We ran r2SCAN meta-GGA on Zr<sub>3</sub>Ru<sub>4</sub>Al<sub>12</sub> (P6<sub>3</sub>/mmc) and found that its D<sub>calc</sub> is 5.56 g/cm3, its E<sub>hull</sub> (compound itself excluded from the hull) is 1 meV atom⁻¹, its crystal binding energy relative to isolated atoms is 5.20 eV atom⁻¹ and its DOS at E<sub>F</sub> is 0.26 per eV per atom. We ran r2SCAN meta-GGA on CdBeTe<sub>2</sub> (Pna2<sub>1</sub>) and found that its D<sub>calc</sub> is 5.54 g/cm3, its E<sub>hull</sub> (compound itself excluded from the hull) is 22 meV atom⁻¹ and its crystal binding energy relative to isolated atoms is 2.85 eV atom⁻¹. We ran r2SCAN+U on WSi<sub>2</sub>O<sub>6</sub> (Pbcn) and found that its D<sub>calc</sub> is 5.19 g/cm3 and its E<sub>hull</sub> (compound itself excluded from the hull) is 76 meV atom⁻¹. When CsCl-type RbBr (Pm-3m) is calculated with r2SCAN+rVV10, the D<sub>calc</sub> is 4.06 g/cm3, the E<sub>hull</sub> (compound itself excluded from the hull) is -315 meV atom⁻¹ and the crystal binding energy relative to isolated atoms is 3.14 eV atom⁻¹. When RbBr (Fm-3m) is measured, the cohesive energy is 3.05 eV per atom. When RbBr (face-centred cubic, Fm-3m) is measured, the density is 3.35 g/cm³.